Calculated properties

We ran r2SCAN on orthorhombic Hf<sub>2</sub>TiCu<sub>4</sub>Si<sub>4</sub> (space group Immm) and found that its ρλ product along the least favorable axis is 20.8 ×10⁻¹⁶ Ω m².